Calculated properties

Q: What does MACE-MPA-0 (machine-learned potential) give for Co1 Pd4 Sn5 [P4/mmm] (remark: without LO-TO splitting)?
A: The top optical phonon is 161 cm⁻¹.

Task: estimate the PET-OMAD-S (machine-learned potential) result for MgTiCu4 [F-43m] (remark: without LO-TO splitting).
Answer: top optical phonon 345 cm⁻¹

Task: estimate the SevenNet-0 (machine-learned potential) result for Nb1 O4 Pb2 [I4/mmm] (remark: without LO-TO splitting).
Answer: top optical phonon 432 cm⁻¹

Task: estimate the HSE06 result for V4ZnC2As [P-6m2] (remark: without LO-TO splitting).
Answer: top optical phonon 689 cm⁻¹

Task: estimate the GGA-PBEsol result for Cu1 In1 Sn1 [F-43m] (remark: without LO-TO splitting).
Answer: top optical phonon 151 cm⁻¹

Task: estimate the SevenNet-l3i5 (machine-learned potential) result for Cu7 Rh2 [P-31m] (remark: without LO-TO splitting).
Answer: top optical phonon 249 cm⁻¹

Q: What does SevenNet-0 (machine-learned potential) give for Co2 Fe1 Ni2 Pt5 [P2/m] (remark: without LO-TO splitting)?
A: The top optical phonon is 217 cm⁻¹.

Task: estimate the r²SCAN result for NiAl3 [Pmmm] (-1.6% biaxial strain in the (001) plane) (remark: without LO-TO splitting).
Answer: top optical phonon 383 cm⁻¹

Q: What does PET-OMat-S (machine-learned potential) give for InAu2Sb3 [Imm2] (remark: without LO-TO splitting)?
A: The top optical phonon is 155 cm⁻¹.

Q: What does GGA-PBEsol give for TaNb6 [I4/mmm] (remark: without LO-TO splitting)?
A: The top optical phonon is 218 cm⁻¹.

Task: estimate the MACE-MPA-0 (machine-learned potential) result for Sr3Mg2Bi4 [C2/m] (remark: without LO-TO splitting).
Answer: top optical phonon 215 cm⁻¹

Task: estimate the GGA-PBEsol result for Cd1 H4 K2 [I4/mmm] (remark: without LO-TO splitting).
Answer: top optical phonon 1121 cm⁻¹

Q: What does PET-OMat-S (machine-learned potential) give for Co1 Ir2 Nb1 [P4/mmm] (remark: without LO-TO splitting)?
A: The top optical phonon is 190 cm⁻¹.

Task: estimate the GGA-PBEsol result for Hf3ZrO8 [P-42m] (remark: without LO-TO splitting).
Answer: top optical phonon 718 cm⁻¹

Q: What does GGA-PBEsol give for TiFe2Sn [P4/mmm] (remark: without LO-TO splitting)?
A: The top optical phonon is 304 cm⁻¹.

Task: estimate the GFN1-xTB (tight binding) result for Se8 Sn1 W3 [P-6m2] (remark: doubtful: it relaxed to a cell whose proportions differ from the given one's by over 8%; without LO-TO splitting).
Answer: top optical phonon 301 cm⁻¹